Calculations on tetragonal Mn-Ni-Ga compound MnNi4Ga3 (P4/mmm) with DFT-r2SCAN yield a largest atom-resolved magnetic moment of 3.73 μB, a J_s of 0.00 T, an absolute spin polarisation at the Fermi level of 0.00 % and an E(lowest non-FM order) − E(FM) of -11 meV per magnetic atom.
With DFT-r2SCAN, we obtain for Heusler Ni2MnSn (Fm-3m) a largest atom-resolved magnetic moment of 3.84 μB, a J_s of 0.95 T, an absolute spin polarisation at the Fermi level of 22 % and an E(lowest non-FM order) − E(FM) of 83 meV per magnetic atom. Measurements on it find a saturation magnetisation of 0.754 T (full Heusler, approximate value).